First-principles data

Q: What does HSE give for the complex formed by Sc substituting for Ga and a vacancy on the N sublattice in alpha-GaN (charge +2, spin 1/2, about Cs symmetry, nucleus: Ga with 3 N at 1.88 to 1.90 Å, 3.34 Å from the atom with the most spin, mean of 2 alike)?
A: The e²qQ/h for ⁶⁹Ga is 83.6 MHz, the electric field gradient asymmetry parameter is 0.09, the ∫(ρ↑ − ρ↓) dV over the atom's Voronoi cell is 0.162 electrons, the PAW-sphere s spin population of the atom is 0.002 electrons, the integrated p spin density inside the atomic PAW sphere is 0.037 electrons and the N_d↑ − N_d↓ in the atom's PAW sphere is 0.009 electrons.

Q: What does r2SCAN+rVV10 give for SiH(NMe2)3 adsorbed on Si(111), with one Cl on each top Si atom (molecularly adsorbed at 0.87 per nm²) (remark: not checked against measurements; the gap nearly closes, so it's sensitive to the cell and method)?
A: The E_ads (negative for stable adsorption) is -0.48 eV.

Q: What does one-shot HSE06 on r2SCAN+rVV10 orbitals and geometries give for a free-standing (110) film of 8 cation layers cut from tetragonal (P42/nmc) HfO2 (indexed on a 3.6 × 3.6 × 5.2 Å cell, with 2 × (O replaced by 2 F) on each face per 26 Å² cell) (remark: not checked against measurements; the bare film is only metastable; it may have no barrier to the lower form; only metastable)?
A: The oxygen-to-fluorine substitution energy of the bare film per O replaced by 2 F (reactant HF, byproduct H2O, negative if favorable) is -2.587 eV and the ionisation energy change ΔIE from the bare film (bulk band-edge reference, two-face average) is 0.00 eV.

Q: What does r2SCAN+rVV10 give for a surface Al atom (bonded to 5 O; 0.7 Å below the adsorbate-free surface's top heavy atom) beside intact adsorbed SnCl4 on clean (0001)-oriented α-Al2O3 surface (coverage = 0.73/nm2) (remark: partly dissociated, with a bond stretched by over 18%; at best metastable, as a reacted form is lower)?
A: The shortest Al–O bond length is 1.72 Å and the longest Al–O bond length is 2.08 Å.